Simulation summary

With r2SCAN+rVV10, we obtain for a neutral N-site vacancy (VN) (next to 4 Al) in Al2GaBN4 (space group Pm) (32-atom cell) a calculated largest E_g near the Fermi energy of 2.590 eV and a calculated highest occupied to lowest unoccupied eigenvalue gap of 0.000 eV.

Calculations on ordered Ge0.75Si0.25O2 (space group C2/m) with DFT (PBE) yield a calculated largest E_g near the Fermi energy of 2.289 eV and a calculated highest occupied to lowest unoccupied eigenvalue gap of 2.289 eV.

Calculations on Sb incorporated on the Sn sublattice (SbSn) in ordered Sn0.5Ge0.5O2 (space group Pmn2_1) (1 in 4) with DFT (PBEsol) yield a calculated largest E_g near the Fermi energy of 0.417 eV and a calculated highest occupied to lowest unoccupied eigenvalue gap of 0.000 eV.

With HSE06 hybrid DFT, we obtain for Hf incorporated on the Zr sublattice (HfZr) in zirconium(IV) oxide (ZrO2) (space group Ccce) (under +1.5% of biaxial strain in the (110) plane, 1 in 8) a calculated largest E_g near the Fermi energy of 5.697 eV and a calculated highest occupied to lowest unoccupied eigenvalue gap of 5.697 eV. In the lab, undoped ZrO2 (phase not stated) shows a band gap of 5.7 eV (approximate).

Calculations on S incorporated on the As sublattice (SAs) (site 1 of 2) in ordered AlP0.6As0.4 (space group R3m) (1 in 8) with AM05 yield a calculated largest E_g near the Fermi energy of 1.117 eV and a calculated highest occupied to lowest unoccupied eigenvalue gap of 0.000 eV.

Calculations on P incorporated on the O sublattice (PO) (4-fold site) in hexagonal lanthanum sesquioxide (space group P-3m1) (1 in 18) with r2SCAN+D3(BJ) yield a calculated largest E_g near the Fermi energy of 2.571 eV and a calculated highest occupied to lowest unoccupied eigenvalue gap of 0.000 eV. Experiment gives undoped La2O3 (P-3m1) a band gap of 6.0 eV.

With DFT-LDA, we obtain for Se substituting for P (next to 4 Al) in GaAl4P5 (space group I-4) (1 in 15) a calculated largest E_g near the Fermi energy of 1.470 eV and a calculated highest occupied to lowest unoccupied eigenvalue gap of 0.000 eV.

Calculations on ordered GaSe0.75S0.25 (space group P3m1) with HSE06 hybrid DFT yield a calculated largest E_g near the Fermi energy of 1.833 eV and a calculated highest occupied to lowest unoccupied eigenvalue gap of 1.833 eV.

With DFT (PBE), we obtain for a neutral H interstitial (H_i) in Mg3B2O6 (space group Pnnm) (44-atom cell) a calculated largest E_g near the Fermi energy of 2.954 eV and a calculated highest occupied to lowest unoccupied eigenvalue gap of 1.060 eV.

With HSEsol, we obtain for Sb incorporated on the Te sublattice (SbTe) (site 4 of 5) in ZnCd5SeTe5 (space group P3m1) (1 in 15) (remark: doubtful) a calculated largest E_g near the Fermi energy of 0.830 eV, a total spin magnetic moment of the cell of 0.000 μ_B and a maximum atom-resolved spin moment of 0.000 μ_B.

Calculations on HfSiC2 (space group Cmc21) (under +1.5% of biaxial strain in the (10-10) plane (on the ordered crystal's own axes)) with DFT (PBE) yield a calculated largest E_g near the Fermi energy of 0.969 eV and a calculated highest occupied to lowest unoccupied eigenvalue gap of 0.969 eV.

With DFT-LDA, we obtain for S substituting for As in Mg2AsBr (space group R3m) (14.3% S) a calculated largest E_g near the Fermi energy of 0.206 eV and a calculated highest occupied to lowest unoccupied eigenvalue gap of 0.000 eV.